Calculated properties

* CrTaO4 [Cmmm, orthorhombic], (010) slab, 13.1 Å thick layer: PBEsol E_surf 0.7 J/m2
* CuGaS2 [P3m1, trigonal], (11-20) slab, 3.8 Å thick layer: MACE-MPA-0 (machine-learned potential) E_surf 0.2 J/m2
* Mg3Au [P63/mmc], (0001) surface, 12.9 Å film: EAM (force field) E_surf 0.4 J/m2
* LiAlO2 [P41212], (001) surface, 4.7 Å film: PBEsol+D3 (remark: doubtful: it includes the strain energy of another functional's geometry) E_surf 1.9 J/m2
* Ti2CN [R-3m, rhombohedral], (11-20) slab, 4.5 Å thick layer: vdW-DF2 (remark: doubtful: it includes the strain energy of another functional's geometry) E_surf 3.0 J/m2
* Ti2NbN3 [Immm, orthorhombic], (010) slab, 8.6 Å thick layer: rVV10 (remark: doubtful: it includes the strain energy of another functional's geometry) E_surf 1.6 J/m2
* TiNbSi2 [Immm], (100) surface, 7.2 Å film: PBE E_surf 1.9 J/m2
* cubic AlN [F-43m, cubic], (110) slab, 10.8 Å thick layer: SevenNet-0 (machine-learned potential) E_surf 2.2 J/m2
* AgInTe2 [R3m, rhombohedral], (11-20) slab, 7.0 Å thick layer: PBEsol (remark: doubtful: it includes the strain energy of another functional's geometry) E_surf 0.3 J/m2
* TiMoSi2 [P21/m], (010) surface, 9.9 Å film: PET-OMAD-S (machine-learned potential) E_surf 2.2 J/m2
* HfTa2O6 [P-3m1, trigonal], (11-20) slab, 7.2 Å thick layer: PBEsol E_surf 0.7 J/m2
* Ga2AlP2As [P3m1, trigonal], (11-20) slab, 5.9 Å thick layer: PW91 (remark: doubtful: it includes the strain energy of another functional's geometry) E_surf 0.8 J/m2
* CdIn2Se4 [I-42m, tetragonal], (101) slab, 15.5 Å thick layer: PBEsol E_surf 0.5 J/m2
* BGaAlP3 [Imm2], (010) surface, 5.4 Å film: r²SCAN (remark: doubtful: it includes the strain energy of another functional's geometry) E_surf 1.1 J/m2
* ordered GaP0.5As0.5 [P-4m2, tetragonal], (100) slab, 9.8 Å thick layer: PBEsol+D3 (remark: doubtful: it includes the strain energy of another functional's geometry) E_surf 1.0 J/m2
* TaNbC [P3m1, trigonal], (11-20) slab, 4.7 Å thick layer: PET-OMAD-S (machine-learned potential) E_surf 3.3 J/m2